DFT results

Task: estimate the PET-OMat-S (machine-learned potential) result for V8Co (I4/mmm) (remark: without LO-TO splitting).
Answer: ω_max(Γ) 298 1/cm

Q: What does MACE-MPA-0 (machine-learned potential) give for ThTlLiSe3 (Cmcm) (remark: without LO-TO splitting)?
A: The ω_max(Γ) is 377 1/cm.

Task: estimate the SevenNet-0 (machine-learned potential) result for LuInSe₂ (#166) (remark: without LO-TO splitting).
Answer: ω_max(Γ) 157 1/cm

Q: What does rVV10 give for C₁₂H₆Se₆ (#15) (remark: without LO-TO splitting)?
A: The ω_max(Γ) is 3139 1/cm.

Task: estimate the DFT (PBEsol) result for BaAgAl3 (I4mm) (remark: without LO-TO splitting).
Answer: ω_max(Γ) 286 1/cm

Q: What does EAM (force field) give for CoCu₃ (#59) (remark: not the ground state; without LO-TO splitting)?
A: The ω_max(Γ) is 277 1/cm.

Task: estimate the PET-OMat-S (machine-learned potential) result for PbCd6Te7 (R3m) (remark: without LO-TO splitting).
Answer: ω_max(Γ) 143 1/cm

Task: estimate the DFT (PBEsol) result for VMnGa (#107) (remark: without LO-TO splitting).
Answer: ω_max(Γ) 348 1/cm

Task: estimate the PET-MAD-S 1.6 (machine-learned potential) result for CaIn₂Bi (#123) (remark: without LO-TO splitting).
Answer: ω_max(Γ) 174 1/cm

Task: estimate the SevenNet-l3i5 (machine-learned potential) result for MgInSnSb (#99) (remark: without LO-TO splitting).
Answer: ω_max(Γ) 169 1/cm

Q: What does DFT (PBEsol) give for CrGa₁₂ (#204) (remark: without LO-TO splitting)?
A: The ω_max(Γ) is 204 1/cm.

Task: estimate the EAM (force field) result for Ta₅Mo (#164) (remark: without LO-TO splitting).
Answer: ω_max(Γ) 190 1/cm

Task: estimate the PET-OMat-S (machine-learned potential) result for VNi₃Si₂ (#187) (remark: without LO-TO splitting).
Answer: ω_max(Γ) 415 1/cm

Q: What does PET-MAD-S 1.6 (machine-learned potential) give for CaWF₆ (#225) (remark: without LO-TO splitting)?
A: The ω_max(Γ) is 663 1/cm.

Q: What does CHGNet 0.3.0 (machine-learned potential) give for ordered Ge₀.₇₅Si₀.₂₅ (#11) (+2% biaxial strain in (001), no Poisson relaxation) (remark: without LO-TO splitting)?
A: The ω_max(Γ) is 366 1/cm.

Q: What does DFT (PBEsol) give for Be₂CuScTe₄ (#121) (remark: without LO-TO splitting)?
A: The ω_max(Γ) is 459 1/cm.

Q: What does DFT (PBEsol) give for K₂AgAuTe₂ (#187) (remark: without LO-TO splitting)?
A: The ω_max(Γ) is 154 1/cm.

Q: What does MACE-MPA-0 (machine-learned potential) give for CdTiSi₂O₇ (#5) (remark: without LO-TO splitting)?
A: The ω_max(Γ) is 977 1/cm.

Task: estimate the SevenNet-l3i5 (machine-learned potential) result for Fe₂CoPd₈ (#12) (remark: without LO-TO splitting).
Answer: ω_max(Γ) 307 1/cm

Q: What does DFT (PBEsol) give for ZnGa2SnN4 (Pm) (remark: without LO-TO splitting)?
A: The ω_max(Γ) is 684 1/cm.

Q: What does PET-MAD-S 1.6 (machine-learned potential) give for IrCuMgGa (#119) (remark: without LO-TO splitting)?
A: The ω_max(Γ) is 328 1/cm.

Task: estimate the DFT (PBEsol) result for FePd₂Ni (#10) (remark: without LO-TO splitting).
Answer: ω_max(Γ) 272 1/cm

Q: What does PET-OMat-S (machine-learned potential) give for NdZnIn3 (I4mm) (remark: without LO-TO splitting)?
A: The ω_max(Γ) is 215 1/cm.

Task: estimate the SevenNet-l3i5 (machine-learned potential) result for RbLi₂BrCl₂ (#71) (remark: without LO-TO splitting).
Answer: ω_max(Γ) 321 1/cm